DFT results

According to N12, Ge substituting for Ga (site 3 of 3) in Ba2Pt3PdGa4 (space group C222) (1 in 12) (remark: doubtful: it includes the strain energy of another functional's geometry) has a substitution energy of 0.0 eV.
According to HSE06+D3(BJ), a Sb atom occupying a S lattice site (next to 3 Mo) in MoTaSSe3 (space group P3m1, #156) (sublattice concentration 1/6) has a substitution energy of 2.3 eV.
At the DFT (r2SCAN) level, a Ga atom occupying a W lattice site in W2Ba3O9 (space group R-3c, #167) (sublattice concentration 1/4) shows a substitution energy of 8.6 eV.
At the PET-OMat-S (machine-learned potential) level, an Al atom occupying a Ga lattice site (next to 2 As and 2 Bi) in Ga4As3Bi (space group C2, #5) (sublattice concentration 1/24) shows a substitution energy of -0.1 eV.
At the rVV10 level, Al substituting for In (site 5 of 5) in In5Ga3Se8 (space group P3m1) (1 in 15) shows a substitution energy of -0.6 eV.
At the DFT (LDA) level, a Sn atom occupying an As lattice site (4-fold site) in Rh4MgSr2As3 (space group C222, #21) (sublattice concentration 1/9) (remark: doubtful: it includes the strain energy of another functional's geometry) shows a substitution energy of 0.1 eV.
At the hybrid DFT (HSE06) level, an Ag atom occupying an In lattice site in CuAu-ordered copper indium disulfide (space group P-4m2, #115) (sublattice concentration 1/8) (remark: doubtful: it includes the strain energy of another functional's geometry) shows a substitution energy of 2.9 eV.
According to rVV10, a Bi atom occupying a Sn lattice site (site 4 of 7) in Sn7MgO8 (space group I4mm, #107) (sublattice concentration 1/14) (remark: doubtful) has a substitution energy of 1.3 eV.